Calculated properties

Zn2CdS2Se (space group C222), biaxially strained by +1.5% in the (001) plane, cell otherwise fixed by PET-MAD-S 1.6 (machine-learned potential) => E(ε) − E(0) 4.282 meV/atom, mean in-plane normal stress in the tension-positive convention 2.200 GPa
AgInGa4S4Se4 (space group P-42m), +1.5% shear strain between [110] and [001] by r2SCAN => E(ε) − E(0) 0.312 meV/atom, τ 0.276 GPa
SnNa2TeO6 (space group R3), -1% uniaxial strain parallel to [0001] by MACE-MPA-0 (machine-learned potential) => E(ε) − E(0) 0.353 meV/atom, longitudinal stress in uniaxial tension (+) or compression (−) -0.842 GPa
ScGa2AlN4 (space group Cmmm), +3% biaxial strain in the (010) plane, other dimensions held by PET-MAD-S 1.6 (machine-learned potential) => E(ε) − E(0) 27.02 meV/atom, mean in-plane normal stress in the tension-positive convention 13.88 GPa
La2SeF2Cl2 (space group R-3m), -2.4% uniaxial strain along [1-100] by r2SCAN+D3(BJ) => E(ε) − E(0) 4.349 meV/atom, longitudinal stress in uniaxial tension (+) or compression (−) -2.598 GPa
In4AsPSb2 (space group I-4), -1% uniaxial strain along [001] by MACE-MPA-0+D3(BJ) (machine-learned potential) => E(ε) − E(0) 0.257 meV/atom, longitudinal stress in uniaxial tension (+) or compression (−) -0.270 GPa
AlGaNAs (space group R3m), under +1.2% shear between [0001] and [11-20] by PET-MAD-S 1.6 (machine-learned potential) => E(ε) − E(0) 0.336 meV/atom, τ 0.582 GPa
TlK2AsCl6 (space group R3), (11-20) in-plane biaxial strain of -0.8% by r2SCAN => E(ε) − E(0) 0.248 meV/atom, mean in-plane normal stress in the tension-positive convention -0.162 GPa
Bi2ScNaO6 (space group R3), (0001) in-plane biaxial strain of +3% by PBEsol => E(ε) − E(0) 16.37 meV/atom, mean in-plane normal stress in the tension-positive convention 6.168 GPa
AuKRbAs (space group P21/m), (010) in-plane biaxial strain of -1.5% by optB88-vdW => E(ε) − E(0) 2.093 meV/atom, mean in-plane normal stress in the tension-positive convention -0.723 GPa
BiBa4AsO8 (space group Cmmm), +0.75% uniaxial strain parallel to [100] by MACE-MPA-0 (machine-learned potential) => E(ε) − E(0) 0.293 meV/atom, longitudinal stress in uniaxial tension (+) or compression (−) 0.704 GPa
IrCuK2H6 (space group P-3m1), biaxially strained by +1% in the (0001) plane, cell otherwise fixed by MACE-MPA-0+D3(BJ) (machine-learned potential) => E(ε) − E(0) 0.535 meV/atom, mean in-plane normal stress in the tension-positive convention 0.626 GPa